Formula & Symmetry & Method & Reflectance (450 nm) [%] & Reflectance (550 nm) [%] & Reflectance (633 nm) [%] & Reflectance (650 nm) [%] \\
\hline
orthorhombic barium silver germanide BaAg$_4$Ge$_2$ & Cmmm & r2SCAN meta-GGA & 48 & 52 & 53 & 53 \\
Y6SnGe2S3 & C2/m & r2SCAN meta-GGA & 34 & 37 & 35 & 36 \\
ErWC2 & Pnma & r2SCAN meta-GGA & 44 & 48 & 48 & 49 \\
rhombohedral Mg$_2$Co$_3$Ni intermetallic & R$\bar{3}$m & r2SCAN meta-GGA & 60 & 61 & 66 & 67 \\
orthorhombic La$_3$Pd$_4$ intermetallic & Cmcm & r2SCAN meta-GGA & 41 & 43 & 51 & 51 \\
triclinic Rh$_3$BSb & P$\bar{1}$ & r2SCAN meta-GGA & 48 & 52 & 55 & 56 \\
hexagonal strontium silver gold arsenide Sr$_2$AgAuAs$_2$ & P$\bar{6}$m2 & r2SCAN+rVV10 & 49 & 47 & 38 & 37 \\
vanadium aluminium carbide MAX phase & P6$_3$/mmc & r2SCAN meta-GGA & 48 & 44 & 41 & 41 \\
monoclinic yttrium iridium sulfide Y$_6$IrS$_5$ & C2/m & r2SCAN meta-GGA & 27 & 31 & 43 & 42 \\
Sc4Pd2Cu3 & C2/m & r2SCAN meta-GGA & 38 & 40 & 53 & 55 \\
tetragonal magnesium platinum germanide Mg$_5$Pt$_4$Ge & P4/mmm & r2SCAN meta-GGA & 70 & 77 & 78 & 78 \\
tetragonal strontium rhodium aluminum silicide SrRhAlSi$_2$ & I$\bar{4}$m2 & r2SCAN meta-GGA & 50 & 47 & 48 & 48 \\
orthorhombic Cr$_2$FeNi intermetallic & Pmmm & r2SCAN meta-GGA & 59 & 63 & 61 & 60 \\
hexagonal Sc$_3$Cu$_2$Zn$_3$ intermetallic & P$\bar{6}$2m & r2SCAN meta-GGA & 52 & 59 & 59 & 60 \\
monoclinic copper palladium telluride CuPdTe$_3$ & P2$_1$/m & r2SCAN+rVV10 & 58 & 66 & 66 & 66 \\
rhombohedral MgHf$_2$Rh$_4$Sn intermetallic & R$\bar{3}$m & r2SCAN meta-GGA & 42 & 38 & 46 & 47 \\
tetragonal zirconium gallium antimonide Zr$_5$GaSb$_2$ & I4/mcm & r2SCAN meta-GGA & 41 & 44 & 48 & 50 \\
rhombohedral Sc$_2$Zr$_2$Rh$_3$ intermetallic & R$\bar{3}$m & r2SCAN meta-GGA & 38 & 48 & 51 & 51 \\
rhombohedral Pd$_3$Pt$_2$Cu$_6$ intermetallic & R$\bar{3}$m & r2SCAN meta-GGA & 59 & 64 & 68 & 69 \\
cubic strontium platinum rhodium oxide SrPt$_3$Rh$_4$O$_{12}$ & Im$\bar{3}$ & r2SCAN meta-GGA & 36 & 37 & 29 & 29 \\
cubic Zr$_6$Co$_{23}$ intermetallic & Fm$\bar{3}$m & r2SCAN meta-GGA & 59 & 59 & 60 & 61 \\
monoclinic MgTaPd$_4$ intermetallic & C2/m & r2SCAN meta-GGA & 52 & 54 & 54 & 53 \\
Pt2Cu5Ga & Pbam & r2SCAN meta-GGA & 57 & 61 & 67 & 68 \\
Ba3SrPt8 & R3m & r2SCAN meta-GGA & 45 & 63 & 58 & 57 \\
hexagonal ScZrGa intermetallic & P6$_3$/mmc & r2SCAN meta-GGA & 47 & 45 & 50 & 50 \\
orthorhombic hafnium iridium silicide Hf$_3$Ir$_2$Si$_3$ & Cmcm & r2SCAN meta-GGA & 46 & 45 & 47 & 47 \\
rhombohedral ZrAu$_4$Zn$_3$ intermetallic & R$\bar{3}$m & r2SCAN meta-GGA & 58 & 52 & 60 & 62 \\
hexagonal lanthanum aluminum silicide LaAl$_3$Si$_2$ & P6/mmm & r2SCAN meta-GGA & 66 & 61 & 66 & 66 \\
rhombohedral BaRhZnGa intermetallic & R3m & r2SCAN meta-GGA & 53 & 55 & 53 & 54 \\
La2Ir4Ge3As & P-4m2 & r2SCAN meta-GGA & 44 & 46 & 48 & 49 \\
monoclinic barium gallium antimonide Ba$_2$GaSb$_2$ & C2/m & r2SCAN+rVV10 & 36 & 38 & 35 & 34 \\
tetragonal TaPt$_{12}$Sn$_3$ intermetallic & P4/mmm & r2SCAN meta-GGA & 58 & 61 & 58 & 59 \\